r²SCAN run on non-crystalline InGaZnO₄, In atom (bonded to 5 O; 3.70 Å from the defect) at an O vacancy (charge +2; the missing O was bonded to 1 In and 2 Zn; nearest metals In at 2.2 Å, Zn at 2.4 Å, Zn at 2.5 Å, Ga at 2.7 Å and Ga at 2.8 Å) (remark: such values missed their lab check, which had only other elements; a learned potential made the glass) finished: ¹¹⁵In NQCC (C_Q) = 199 MHz, η_Q = 0.57